Simulation summary

compound; symmetry; method; theoretical VBM–CBM gap [eV]
Li3RhH6; C2/m; MS1; 3.79